DFT results

* rutile TiO2 with 1 Sc for Ti and 1 Sb for Ti in 16 formula units, lowest arrangement found, stress-free, space group Fmm2, the ideal rutile cell's axes a ≤ b, single domain at 0 K and fixed strain: r²SCAN+rVV10 with PBEsol's Born charges and ε∞ (remark: this method missed its lab check; a very soft mode makes the permittivity uncertain along one axis; functionals disagree over twofold along one direction; functionals disagree on whether it's polar; the cell is polar, so this may be a frozen ferroelectric's response; its symmetry isn't settled; undoped rutile TiO2 comes out much too soft) lower bound on the mean static permittivity 810, lower bound on the static permittivity along a 920, lower bound on the static permittivity along b 920, c-axis static dielectric constant 740